Q: What does r2SCAN+rVV10 give for a surface F atom (bonded to Hf; 0.5 Å below the adsorbate-free surface's top heavy atom) beside intact adsorbed trisilylamine on fluorinated m-HfO2(-111) at a coverage of 18.3 F atoms nm⁻² (adsorbed at an areal density of 0.76/nm²) (remark: the surface is metastable, as it has a lower form; a bond of the surface opens)?
A: The F–Hf bond length is 1.92 Å.